cubic perovskite BaTiO3
functional: HSE06
calculated E_g (direct): 3.166 eV
measured: band gap = 3.41 eV (thermal gap from high-temperature equilibrium conductivity (above 600 C), conductivity minimum vs PO2)

SnSiO4 (C2), -2.4% biaxial strain in the (010) plane
functional: HSE06@PBE
calculated E_g (direct): 4.205 eV

trigonal Cd2SSe (P3m1)
functional: PBE0@PBE
calculated E_g (direct): 2.167 eV

monoclinic Y2O3 (P21/m), +1.5% equibiaxial strain in (010), other strain components zero
functional: GLLB-SC
calculated E_g (direct): 5.928 eV
measured: unstrained Y2O3 (cubic, Ia-3): band gap = 5.6 eV

TiS2 (P-3m1), on the lattice of SnS2
functional: HSE06
calculated E_g (direct): 1.084 eV

Zn2SiO4 (I-42d)
functional: HSE06@PBE
calculated E_g (direct): 4.523 eV
measured: Zn2SiO4 (willemite, R-3): band gap = 5.4 eV

monoclinic TiSiO4 (C2), +1.5% uniaxial deformation along [001]
functional: HSEsol
calculated E_g (direct): 5.379 eV

trigonal GaAl2As3 (P3m1), +2.4% equibiaxial strain in (0001), other strain components zero
functional: GW (G0W0@PBE)
calculated E_g (direct): 1.309 eV

tetragonal W3MoO12 (I4mm)
functional: RPBE
calculated E_g (direct): 0.250 eV

cubic SrZrO3 (Pm-3m)
functional: PBE
calculated E_g (direct): 3.673 eV

trigonal SrMg2FeH8 (P-3m1)
functional: HSE03
calculated E_g (direct): 3.663 eV

Ta3NbO10 (Pmm2)
functional: PBE
calculated E_g (direct): 2.473 eV